| compound | space group | case | theory | remark | result |
|---|---|---|---|---|---|
| α-cristobalite SiO2(101) surface with 4.9 single silanol groups per nm² | - | band of the Hf-O stretch of OH bonded to Hf and Ti (mixed with the Hf-O stretch of O bonded to Hf and Ti; skeletal bend at Ti bonded to three Cl and two O; one mode per cell) at the reacting site after the step Hf-O-H* + TiCl4 → Hf-O-TiCl3* + HCl (earlier: HfCl4 binds at O-H and loses Cl as HCl, then H2O replaces the grafted group's Cl with OH, releasing HCl (three times)), 1.6 nm² surface cell | PBEsol | such values missed their lab check in r2SCAN+rVV10; the product may have lower forms | band position (harmonic approximation) 540 cm-1 |
| Ti-site co-substituted α-PbO2-type TiO2 (1 Ga + 1 Sb, 16-f.u. cell) | - | energetically preferred among sampled configurations, mechanically free | r2SCAN+rVV10 | this method missed its lab check; these methods wrongly put other TiO2 phases below rutile; the α-PbO2-type cell's phonons weren't tested | energy with the rutile phase taken as zero -13.5 meV per formula unit |
| polar orthorhombic (Pca21) Hf0.25Zr0.75O2 with Si on 6.25% of the cation sites | - | stress-free, one quasi-random Zr23Hf7Si2O64 cell, uniform polarization reversal with oxygen crossing the cation planes, through Pbcm | LDA | the same calculation in r2SCAN+rVV10 missed its lab check; a more distorted form of the stress-free polar phase is lower; real films switch at far lower fields | Ec (intrinsic, max. path slope, forward) 19.8 MV/cm; intrinsic coercive field for backward switching, from the steepest slope of the energy path 19.6 MV/cm |
| fluorinated (-111) surface of monoclinic HfO2 with 18.3 fluorine atoms per square nanometer | - | one impact of a neutral 25 eV He atom, projectile launched perpendicular to the surface, aimed to miss fluorine at height 1.0 Å by 1.14 Å and hafnium at depth 0.5 Å by 1.30 Å, 0 K substrate, negative depths lie above the highest host atom | r2SCAN molecular dynamics | the total energy wasn't well conserved; one trajectory, not a mean | increase in potential energy at t = 312.8 fs 7.00 eV |
| pristine Mo(110) | - | band of the antisymmetric stretch of H bonded to Mo and Si (mixed with the symmetric stretch of H bonded to Mo and Si; 2 modes per cell) at the reacting site after the step SiH2Cl2 → SiH2Cl* + Cl*, 1.1 nm² surface cell | rev-vdW-DF2 | not checked against measurements; the product may have lower forms | surface-normal component of the infrared intensity per cell 11 km/mol |
| amorphous Si3N4 with 4.3 NH2 and 4.3 NH per nm² | - | reaction N-H* + SiH3(NiPr2) → N-SiH3* + HNiPr2 (first ligand exchange), cell area 1.16 nm² | r2SCAN+rVV10 | its edge-sharing tetrahedra may be unusually reactive; one patch of a glass that a learned potential made | change in zero-point energy from isolated reactants to isolated products 0.01 eV |
| PtAl2 | Fm-3m, #225 | CaF2 prototype, tensile axis ∥ [221], all other σij = 0 | PBEsol | not checked against measurements; in r2SCAN an instability sets in before the peak | nominal tensile strain at the stress maximum 30 % |
| NbAs | I41md | free-standing 1.13 nm thick (112) film, 10 atomic layers, unlike faces with the top one Nb-terminated, with 3.2 O atoms/nm² adsorbed in an ordered layer on the top face, 300 K, current along [11-1] | r2SCAN | not checked against measurements; magnetic here, unlike the bulk, perhaps spuriously; functionals differ widely on its moments; very sensitive to the Fermi level | ballistic-limit G/W (chemical potential shift Δμ = -0.2 eV) 1.97 G₀/nm; ballistic-limit G/W (chemical potential shift Δμ = -0.1 eV) 1.15 G₀/nm; ballistic-limit G/W (chemical potential shift Δμ = +0.1 eV) 1.28 G₀/nm; ballistic-limit G/W (chemical potential shift Δμ = +0.2 eV) 2.04 G₀/nm |
| MgCp2 adsorbed on Si(111), with one Cl on each top Si atom | - | molecularly adsorbed at 0.87 per nm² | ωB97M-V//r2SCAN+rVV10 | not checked against measurements | adsorption energy (negative if bound) -0.47 eV |
| TiSi2 | Cmcm, #63 | Mg solute, chemical potentials bounded by the elemental phases or spontaneous vacancy formation, competing compounds not considered | optB86b-vdW on r2SCAN geometries | not checked against measurements | equilibrium Ea for interstitial diffusion from the ground-state site, Ti-rich 6.09 eV; equilibrium Ea for interstitial diffusion from the ground-state site, Si-rich 5.24 eV |
| interstitial H near the interface of HfO2/SiO2 on Si(110) | - | 3.4 Å into the Si from interface 1, the upper (110) face of Si against SiO2, bonded to 2 Si at charge +1, bonded to 1 Si at charge -1 | HSE06 | one site in one model; a metastable level; this method missed its lab check | defect level (+1/0) above EV of silicon 0.89 eV; energy from the +1/0 defect level up to the conduction band minimum of silicon 0.24 eV; Fermi level above the amorphous SiO2 VBM at which charge states +1 and 0 have equal formation energy 4.43 eV; (+1/0) charge transition level below the CBM of amorphous SiO2 3.04 eV; Fermi level above the amorphous HfO2 VBM at which charge states +1 and 0 have equal formation energy 3.75 eV; (+1/0) charge transition level below the CBM of amorphous HfO2 1.81 eV |
| adsorbed CH3NCCH2 on Al-terminated Ni2Al3(10-11) | - | - | rev-vdW-DF2 | this method missed its lab check on binding energies | harmonic ΔG_ads at 200 °C, 10 Pa -1.74 eV; harmonic ΔG_ads at 300 °C, 10 Pa -1.44 eV; harmonic ΔG_ads at 400 °C, 10 Pa -1.15 eV |
| CH3 on Al/Cu-terminated θ-CuAl2(101) | - | - | r2SCAN+rVV10//rev-vdW-DF2 | the same calculation in rev-vdW-DF2 missed its lab check | adsorption energy E_ads (negative = bound) -2.18 eV; energy of formation from CH4(g) and H2(g) 0.17 eV |
| diamond(100)-(2×1) surface whose dimer atoms each carry one H | - | etch step (*C)2(*CH)CH + H(g) → (*C)2CH2 + *CH• (H• breaking the C-C dimer bond), 1.01 nm² supercell | transition-state theory on HSE06-D3(BJ)//r2SCAN+rVV10 | this method missed its lab check on barriers; semilocal DFT tends to lower or remove radicals' barriers | log10(rate/s⁻¹) per free site, from the gas at 1 Torr and 25 °C -22.2; log10(rate/s⁻¹) per free site, from the gas at 1 Torr and 250 °C -10.4; log10(rate/s⁻¹) per free site, from the gas at 1 Torr and 600 °C -4.0 |
| bare Ru(0001) surface | - | surface Ru atom (bonded to 9 Ru, and to N of the adsorbate; level with the adsorbate-free surface's top heavy atom; one of 2 alike) beside the adsorbed product of the step SiMe3(NMe2) → SiMe3* + NMe2*, surface coverage 0.99 nm⁻² | r2SCAN ΔSCF on r2SCAN+rVV10 geometries | its lab check passed, but had no case like this; the product may have lower forms | Ru 3d5/2 core-level binding energy relative to EF (calibrated against one experimental peak) 279.79 eV; Ru 3d5/2 BE shift from the substrate signal -0.21 eV; initial-state component of the Ru 3d5/2 binding energy shift with respect to the substrate line -0.17 eV; final-state relaxation term in BE(Ru 3d5/2) − BE(substrate Ru 3d5/2) -0.04 eV |
| monoclinic ZrO2 | P21/c, #14 | germanium replacing zirconium complexed with carbon replacing oxygen, charge -1, spin 1/2, on the O site with 4 Zr at a mean 2.21 Å, about C1 symmetry, nucleus: Ge with 3 O at 1.81 to 1.87 Å and 1 C at 1.91 Å, part of the defect, 1.91 Å from the atom with the most spin | PBEsol on HSE06 geometries | this charge is never the stable one; the isotropic part lacks core polarization | isotropic ⁷³Ge hyperfine constant 29.3 MHz; anisotropic ⁷³Ge hyperfine coupling constant b (A∥ = a + 2b) -0.67 MHz |
| Si3H8* → SiH3SiHSiH3* + H* on Co/Si-terminated CoSi(100) with 3.2 Me-amd per nm² | - | 1.56 nm² cell, Me-amd: N,N'-dimethylacetamidinate | rev-vdW-DF2 | this method missed its lab check on clean surfaces' barriers; the layer has a lower arrangement that the search missed; the barrier may be far too high, as the path may not begin at the reactant's lowest pose; the clean surface's cell may differ in width; the clean surface's value is doubtful | ΔEa,app (covered − clean), with gas-phase reference states 3.51 eV |
| aqueous deprotonation step [Sn(C6H5O7)(H2O)]⁻ → [Sn(C6H4O7)(H2O)]²⁻ + H⁺ | - | ligand, in any protonation state: citrate | LC-ωPBE-D3(BJ)/SMD//B3LYP-D4 with no outer waters and a literature proton hydration energy | the same calculation in ωB97M-V/SMD missed its lab check; the method's mean absolute error on like measurements is 4.1 log units | pKa (25 °C) 9.6 |
| Pt | Fm-3m, #225 | open ledge with line direction [11-2] on the (111)-oriented surface, no reconstruction, monolayer-high, from the (243) vicinal surface with 8.3 Å wide terraces | LDA on rescaled PBEsol geometries | such dipoles came out smaller than the few measured ones | step-edge dipole p_step per unit cell along the step (positive if the work function drops) 0.191 D |
| Ta diffusion along the coincidence interface of Rh(111) with Ti-terminated TiN(111) | - | matched at 16:13 surface cells, rotated by 13.9°, TiN strained by -0.4% and -0.4% | r2SCAN | this method missed its lab check; an idealized interface; metastable, as the host can rebuild around the defect | energy change on segregation from the lowest-energy site in bulk Rh (negative if energetically favourable) 0.20 eV |
| hydroxylated alpha-Al2O3 (0001) carrying 15.3 × 10¹⁴ bridging OH/cm² | - | band of the O-H stretch of hydrogen-bonded OH bonded to two Al (one mode per cell) at the reacting site before the step Ru(chd)(CO)3 → Ru(chd)(CO)2* + CO (chd = 1,3-cyclohexadiene), 1.4 nm² surface cell | PBEsol | such values missed their lab check in r2SCAN+rVV10 | band position (harmonic approximation) 3403 cm-1 |
| elementary step CH3CH(CH3)NC(CH2)NCH(CH3)CH3* → CH3CH(CH3)NC(CH2)NC(CH3)CH3* + H* on the Al/Cu-terminated η2-CuAl(001) surface, with cell axes ordered b < c < a | - | - | harmonic transition-state theory on r2SCAN+rVV10//rev-vdW-DF2 | the same calculation in rev-vdW-DF2 missed its lab check on barriers | log10(k1/s⁻¹), forward step, T = 200 °C 0.2; log10(k1/s⁻¹), forward step, T = 300 °C 2.5; log10(k1/s⁻¹), forward step, T = 400 °C 4.2; log10(k_rev/s⁻¹) at 300 °C, per site at unit coverages 8.4 |
| clean nickel (111) surface | - | ordered monolayer of the phosphonic acid C12H27O3P (R-PO(OH)2 → RPO3H* + ½ H2, R = dodecyl), grafting density 4.81 molecules/nm², 1 per simulation cell | rev-vdW-DF2 | this kind of calculation missed its lab check | height of the monolayer's topmost atom above that of the uncoated surface, excluding hydrogen atoms 17.5 Å |
| interstitial Y in OH-containing a-SiO2 at one OH group per six Si | - | charge state +2, averaged over the lowest-energy site in each cell | r2SCAN | this method missed its lab check; the glass is a bond-switching model | separation of the yttrium atom from its closest neighbor 2.27 Å |
| clean (110) surface of GaP | - | etch step (*P)2(*PH)GaF → the surface without it + GaF(g) (GaF leaving; once the site has reacted with 1 HF), 1.25 nm² supercell | r2SCAN+rVV10 | a structure isn't fully relaxed; it's only for a move to another site; its electronic state is in doubt; the saddle may be that of another motion | zero-point energy correction to the barrier height -0.07 eV |
| CHCHCCH adsorbed on Rh(100) | - | - | rev-vdW-DF2 | this method missed its lab check | energy of formation from CH4(g) and H2(g) 3.16 eV |
| wurtzite Al0.67Sc0.33N(0001) film sandwiched between Ti-terminated TiN(111) electrodes under short-circuit conditions | - | 8 cation planes thick, ordered alloy with zigzag chains of the rarer cation, rock-salt TiN strained to fit the film, abrupt single-domain model, polarized from bottom to top, with one N vacancy in the outermost layer at the bottom interface, one per 55 Å², neutral cell | PBEsol with a finer k-mesh on r2SCAN+rVV10 geometries | not checked against measurements; the electrode is strained by up to 5.6% | defect formation energy of the vacancy (chemical potential from N2 at 0 K, no correction applied) 3.08 eV |
| the aqueous cleavage of the Sn-O bond of SnF3-OSn(OH)3 (a cluster model of SnO2) by HF2⁻ | - | 3 further explicit waters, etchant at 1 mol/L, a path on which the metal first binds the new group | r2SCAN-D4/SMD//B3LYP-D4 | this method missed its lab check; the metal has fewer neighbors than in many solids, so may react far more easily than its film; the metal may hold too few waters; ωB97M-V's barriers on metals are below measured ones; forms with a further bridge, which can be much lower, were left out | activation free energy at 25 °C (largest rise from the reactants or any earlier minimum) 80.2 kJ mol⁻¹; decadic logarithm of the Eyring–Polanyi rate per bond in s⁻¹ at 25 °C with etchant at 1 mol dm⁻³ -1.2 |
| amorphous indium gallium zinc oxide with an atomic ratio of In:Ga:Zn = 3:1:2 | - | Ga atom (bonded to 4 O; 2.88 Å from the defect) at an O vacancy with one H 2.8 Å away (charge -1; as H on metal; the missing O was bonded to 2 In, 1 Ga and 1 Zn; the metals nearest to the vacant site are In at 1.5 Å, In at 2.1 Å, Zn at 2.2 Å, Ga at 2.2 Å and Ga at 3.4 Å) | HSE06 on r2SCAN geometries | such values missed their lab check; a learned potential made the glass; metals trap two of the electrons, and in HSE06 such forms are almost never as stable as charge +1 | quadrupole interaction constant C_Q of the ⁷¹Ga nucleus 34.5 MHz |
| gaseous Rh(Me-amd) | - | name: (N,N'-dimethylacetamidinato)rhodium | G0W0@ωB97X-D3(BJ)//ωB97X-D3(BJ) | not checked against measurements; a ground state's spin is unsure | ionization energy of occupied level 19, counted from the highest, degenerate levels grouped 22.8 eV; ionization energy of occupied level 20, counted from the highest, degenerate levels grouped 23.6 eV; ionization energy of occupied level 21, counted from the highest, degenerate levels grouped 26.3 eV; ionization energy of occupied level 22, counted from the highest, degenerate levels grouped 28.8 eV |
| Ce-doped antipolar orthorhombic Pbca HfO2 with 12.5% of the cation sites occupied by Ce | - | Hf28Ce4O64 SQS supercell, one configuration, matched to the polar phase's (111) plane at 0% biaxial strain, own lowest-energy orientation | LDA | not checked against measurements | film energy relative to the polar orthorhombic phase (Pca2_1) film -6.9 meV per formula unit |
| 16-formula-unit rock-salt MgO supercell with 1 B_Mg and 1 Li_Mg | - | lowest-energy arrangement identified, zero stress, space group Cm (No. 8) | r2SCAN+rVV10 | not checked against measurements | average Mg bond length 2.083 Å; shortest nearest-neighbour bond length at Mg sites 1.956 Å; effective coordination number (ECN) of magnesium 5.7; largest deviation of Mg from its ideal lattice site 0.18 Å; average B bond length 1.408 Å; shortest nearest-neighbour bond length at B sites 1.397 Å |